InAl2BAs4(11-20) (R3m), d_slab = 9.8 Å by HSE12 (remark: doubtful: it includes the strain energy of another functional's geometry) => surface energy 0.5 J/m2
Na2Te3Mo3O16 (C2), neutral vacancy on the oxygen sublattice (VO) (site 3 of 8), cell size N_atoms = 24 by r²SCAN (remark: doubtful: the result may have an error that comes from the set-up or the analysis) => largest spin moment on one atom 0.506 μB
CaFe2SiP, thin film exposing the (100) face, ca. 8 Å thick by HSE06 => density of states within about 0.2 eV of the Fermi level 0.176 states/eV per atom, spin polarisation near the Fermi level 55.51 %, largest spin moment on one atom 2.803 μB
Ca2GaAl2(010) (C2/m), d_slab = 4.5 Å by HSE06 => work function 3.2 eV
Li2BrI (I-42d), (110) surface, 8.6 Å film by LDA => ionization energy 6.9 eV
Pb4SO7 (R3) by SevenNet-0 (machine-learned potential) => energy of formation -0.7 eV/atom; vs observed: Pb4SO7 (phase not stated): formation enthalpy = -403 kcal/mol (298 K)
Mg4ZrNb3N8 (R-3m), neutral vacancy on the niobium sublattice (VNb), 32-atom simulation cell, with respect to the elemental phases by HSE06 (remark: doubtful: it includes the strain energy of another functional's geometry) => defect formation energy 4.4 eV
Mg3PdCu(100) (Cmcm), d_slab = 4.5 Å by HSE06 => computed band gap 0.0 eV
Ti5Si(10-10) (R32), d_slab = 8.6 Å by HSE06 => density of states within about 0.2 eV of the Fermi level 0.556 states/eV per atom
delafossite YCuO2(10-10) (R-3m), d_slab = 7.1 Å by PBEsol => surface energy 2.0 J/m2
ZrSSe (P3m1), chlorine-on-selenium substitution (ClSe) (site 5 of 5), 1 in every 15 substituted by r2SCAN+D3(BJ) => lattice constant a 3.718 Å, lattice constant c 30.09 Å, mean distance from the doped site to its 3 nearest neighbours 2.707 Å, change in volume per atom -0.454 %
BaCu2O4 (I4_1/a) by r²SCAN => lattice constant a 6.270 Å, lattice constant c 9.492 Å
Cd2HgTe3 (Pmn21) by HSE06 => computed band gap 0.9 eV
MgZn3SSe3 (Cm), copper-on-magnesium substitution (CuMg), 1 in every 4 substituted by AM05 (remark: doubtful: it includes the strain energy of another functional's geometry) => substitution energy 3.1 eV
Zn6S5Te (C2), neutral vacancy on the sulfur sublattice (VS) (site 3 of 3), cell size N_atoms = 36 by r2SCAN+D3(BJ)-ATM => computed widest gap near the Fermi level 2.416 eV, computed gap between filled and empty levels 2.416 eV
TiMoNi2Al4 (Pmm2), neutral vacancy on the nickel sublattice (VNi) (next to 6 Al, 4 Ni and 2 Ti), cell size N_atoms = 32 by SG4 => density of states within about 0.4 eV of the Fermi level 0.666 states/eV per atom